## Lu(SeO3)F (space group P21/c, #14)
r2SCAN+SOC results
hole-band spin splitting: 0.00 meV
α (VB spin splitting): 0.00 eV Å
spin splitting of the conduction band: 0.00 meV
conduction-band spin-splitting coefficient α: 0.00 eV Å

## WH2Br6 (space group C2/c)
r2SCAN+U+rVV10 results
atomic volume: 26.5 Å3/atom

## Li2FeV(P2O7)2 (space group P1, #1)
r2SCAN+U results
average iron spin moment with its induced spin polarisation included: 5 μ_B
average vanadium spin moment with its induced spin polarisation included: 2 μ_B

## Ra2CmOsO6 (space group Fm-3m, #225)
DFT-HSE06 results
calculated minimum direct energy gap: 2.54 eV

## Cd3MnSe4 (space group P-43m)
r2SCAN+rVV10 shifted to the HSE06 gap results
n_∞: 2.44
optical permittivity ε_opt: 5.95
n(589 nm): 2.72
optical absorption edge at 1 μm⁻¹ (direct transitions only): 1.89 eV
calculated blueshift of the absorption onset from the bandgap: 0.04 eV
optical absorption edge at 10 μm⁻¹ (direct transitions only): 3.22 eV

## Li7Nb8O24 (space group P1, #1)
DFT-r2SCAN results
m*_DOS (electrons): 7.2 mₑ
effective density of states in the conduction band at 300 K: 4.8e+20 cm^-3
energy offset of the next same-spin conduction band: 2.58 eV
opposite-spin CB edge relative to the overall CB minimum: 2.62 eV
effective mass of holes: 7.7 mₑ
m_dh*: 5.7 mₑ

## Ca2Pt7CuP3 (space group I-4m2, #119)
DFT-r2SCAN results
B_0: 166 GPa

## Tutton salt Tl2Cu(SO4)2·6H2O
r2SCAN+U results
ΔH_f: -1.24 eV per atom

## Mg2Pt5CuB2 (space group P4/mbm)
DFT-r2SCAN results
ħω_p: 4.03 eV
v_F,rms: 7.06 ×10⁵ m/s
figure of merit ρ_0λ: 22.4 ×10⁻¹⁶ Ω m²
ω_p,min: 2.52 eV
Drude plasma energy (maximum over directions): 6.00 eV
ρ × λ (best axis): 10.9 ×10⁻¹⁶ Ω m²

## Tl2HfBr4F2 (space group C2/m, #12)
r2SCAN+rVV10 results
electron effective mass along b: 0.60 mₑ
electron effective mass in a direction tilted 18 degrees from the a axis: 1.9 mₑ
effective electron mass at 18° to the ab-plane normal: 3.1 mₑ

## Y2IrSn (space group P21/m)
DFT-r2SCAN results
Y 4d partial density of states at the Fermi level per eV per Y atom: 0.32
Ir 5d partial density of states at the Fermi level per eV per Ir atom: 0.28
Sn 5s partial density of states at the Fermi level per eV per Sn atom: 0.029
Sn 5p partial density of states at the Fermi level per eV per Sn atom: 0.48

## CuTeF6 (space group P-1, #2)
DFT-r2SCAN results
net spin moment: 0.00 μ_B/atom

## Ca2MnIr4P3 (space group P-4m2)
r2SCAN+SOC results
magnetocrystalline anisotropy constant: 6.24 MJ/m³
magnetocrystalline anisotropy (MCA): 6.3 meV per magnetic atom

## NaNpP2O7 (space group C2)
DFT-r2SCAN results
distance between the nearest phosphorus and oxygen atoms: 1.52 angstrom
distance between the nearest neptunium and oxygen atoms: 2.33 angstrom
distance between the nearest sodium and oxygen atoms: 2.39 angstrom

## Ca5Sn2 (space group Cccm, #66)
DFT-HSE06 results
calculated band gap: 0.08 eV

## Ti6C5 (space group C2/m, #12)
DFT-r2SCAN results
ħω_p: 3.35 eV
v_F,rms: 4.16 ×10⁵ m/s
figure of merit ρ_0λ: 19.1 ×10⁻¹⁶ Ω m²
ω_p,min: 2.86 eV
Drude plasma energy (maximum over directions): 3.75 eV
ρ × λ (best axis): 15.5 ×10⁻¹⁶ Ω m²

## copper germanium telluride (space group P1, #1)
r2SCAN+rVV10 results
⟨q_Bader⟩(Cu): 0.19 e
⟨q_Bader⟩(Ge): 0.40 e
⟨q_Bader⟩(Te): -0.26 e

## AgMg2GeSe4 (space group I-42m, #121)
r2SCAN+rVV10 results
selenium 4p band centre (filled states only, Fermi level at zero): -3.71 eV

## Ti3Ni2Ir2 (space group C2/m, #12)
DFT-r2SCAN results
optical absorption per unit volume of a small spherical particle in water between 400 and 700 nm: 8.9 μm²/μm³
optical absorption per unit volume of a small spherical particle in water between 700 and 1350 nm: 3.4 μm²/μm³

## Zr2IrZn6 (space group P-3m1, #164)
DFT-r2SCAN results
ΔH_f: -0.35 eV per atom

## AgGa4 (space group Cmcm, #63)
DFT-r2SCAN results
4d-projected electron count per Ag site in the occupied bands: 9.7
silver 4d band centre (filled states only, Fermi level at zero): -5.50 eV
4s-projected electron count per Ga site in the occupied bands: 1.2
gallium 4s band centre (filled states only, Fermi level at zero): -6.07 eV
4p-projected electron count per Ga site in the occupied bands: 2.0
gallium 4p band centre (filled states only, Fermi level at zero): -3.67 eV

## Li3Pd4Ge (space group I4/mmm)
DFT-r2SCAN results
atomic volume: 13.2 Å3/atom

## HfMn2Ga4 (space group I4/mmm, #139)
DFT-r2SCAN results
5d-projected electron count per Hf site in the occupied bands: 3.2
hafnium 5d band centre (filled states only, Fermi level at zero): -2.33 eV
3d-projected electron count per Mn site in the occupied bands: 5.7
manganese 3d band centre (filled states only, Fermi level at zero): -2.45 eV
4s-projected electron count per Ga site in the occupied bands: 1.0
gallium 4s band centre (filled states only, Fermi level at zero): -7.34 eV

## RhIn8Bi2 (space group Cm)
DFT-r2SCAN results
⟨q_Bader⟩(Rh): -0.95 e
⟨q_Bader⟩(In): 0.19 e
⟨q_Bader⟩(Bi): -0.27 e

## Mg3B7O13Cl (space group F-43c, #219)
DFT-r2SCAN results
ΔH_f: -2.71 eV per atom

## Li3Ni4FeO8 (space group P-1, #2)
DFT-HSE06 results
largest unsigned sphere-projected magnetic moment among iron sites: 4.01 μ_B
largest unsigned sphere-projected magnetic moment among nickel sites: 1.68 μ_B
largest unsigned sphere-projected magnetic moment among oxygen sites: 0.21 μ_B

## Y2Rh5B2Sb (space group P4/mbm)
DFT-r2SCAN results
Re ε_r at 633 nm wavelength: 6.2
imaginary relative permittivity (2nk) at 633 nm: 17

## CsAg2CeF8 (space group I422, #97)
DFT-r2SCAN results
μ_Ag: 0.32 μ_B
μ_F: 0.04 μ_B

## K3EuSi3O8(OH)2 (space group Pnma, #62), Eu-151 Moessbauer spectrometry
DFT-r2SCAN results
Eu Mössbauer shift δ (w.r.t. EuF3): 2.3 mm/s

## In4GaSn4 (space group P2/m)
DFT-r2SCAN results
4p-projected electron count per Ga site in the occupied bands: 1.8
gallium 4p band centre (filled states only, Fermi level at zero): -3.50 eV
5s-projected electron count per Sn site in the occupied bands: 1.5
tin 5s band centre (filled states only, Fermi level at zero): -6.71 eV
5p-projected electron count per Sn site in the occupied bands: 2.4
tin 5p band centre (filled states only, Fermi level at zero): -2.89 eV

## Ag2Br2Cl (space group C2/m, #12)
r2SCAN+rVV10 results
ΔH_f: -0.46 eV per atom

## LiYAc2S5 (space group Cmc21, #36)
DFT-r2SCAN results
ΔH_f: -2.34 eV per atom